InGaZnO₄ in the amorphous state, O atom (neighbours Zn at 1.97 Å (which has 4 O), Zn at 1.98 Å (5 O), Zn at 1.98 Å (4 O), Zn at 2.02 Å (4 O); 3.22 Å from the defect) at an O vacancy holding one H (charge 0; as H on metal; the missing O was bonded to 2 Ga and 1 Zn; nearest metals Ga at 1.9 Å, Zn at 2.5 Å, Ga at 2.9 Å, Ga at 3.0 Å and In at 3.6 Å); LAK on r²SCAN geometries (remark: a learned potential made the glass; this form is never the stable one in HSE06); net s spin on the atom (in its PAW sphere) 0.006 electrons; net p spin on the atom (in its PAW sphere) 0.057 electrons
a-InGaZnO (In:Ga:Zn = 1:1:2), In atom (neighbours O at 2.03, 2.09, 2.13 and 2.19 Å; nearest metal In at 3.05 Å; 2.3 Å from the defect) at an O vacancy (charge +1; the missing O was bonded to 2 In and 2 Zn; nearest metals Zn at 2.0 Å, In at 2.1 Å, In at 2.3 Å, Zn at 2.4 Å and In at 3.2 Å); LAK on r²SCAN geometries (remark: a learned potential made the glass; this form is never the stable one in HSE06); net s spin on the atom (in its PAW sphere) 0.013 electrons; net p spin on the atom (in its PAW sphere) 0.006 electrons; net d spin on the atom (in its PAW sphere) 0.004 electrons
a-In-Ga-O (cation ratio In:Ga = 1:5), Ga atom (neighbours O at 1.90, 1.92 and 1.92 Å; nearest metal Ga at 3.11 Å; 1.74 Å from the defect) with the most spin in its sphere at an O vacancy (charge +1; the missing O was bonded to 3 Ga; nearest metals Ga at 1.7 Å, Ga at 2.7 Å, Ga at 2.7 Å, Ga at 3.2 Å and Ga at 3.3 Å); DFT (r2SCAN) (remark: a learned potential made the glass; this form is never the stable one in HSE06); net s spin on the atom (in its PAW sphere) 0.201 electrons; net p spin on the atom (in its PAW sphere) 0.115 electrons; net d spin on the atom (in its PAW sphere) 0.001 electrons
a-InGaZnO (In:Ga:Zn = 1:2:1), Zn atom (neighbours O at 1.96, 2.00 and 2.09 Å; H at 1.64 Å; nearest metal Zn at 2.81 Å; 1.64 Å from the defect) at an O vacancy holding one H (charge 0; as H on metal; the missing O was bonded to 1 In and 2 Zn; nearest metals Zn at 1.8 Å, Zn at 1.8 Å, In at 2.6 Å, Ga at 3.3 Å and Ga at 3.7 Å); HSE06 on r²SCAN geometries (remark: a learned potential made the glass; this form is never the stable one in HSE06); net s spin on the atom (in its PAW sphere) 0.010 electrons; net p spin on the atom (in its PAW sphere) 0.008 electrons; net d spin on the atom (in its PAW sphere) 0.001 electrons
a-InGaZnO (In:Ga:Zn = 1:3:2), In atom (neighbours O at 2.02, 2.05, 2.07 and 2.08 Å; H at 2.25 Å; nearest metal Zn at 2.88 Å; 2.25 Å from the defect) at interstitial H (charge 0; as H on metal; nearest metals In at 2.2 Å, Ga at 2.7 Å, Ga at 2.9 Å, Zn at 3.0 Å and Zn at 3.0 Å); DFT (r2SCAN) (remark: a learned potential made the glass; this form is never the stable one in HSE06); net s spin on the atom (in its PAW sphere) -0.013 electrons; net p spin on the atom (in its PAW sphere) -0.007 electrons; net d spin on the atom (in its PAW sphere) 0.015 electrons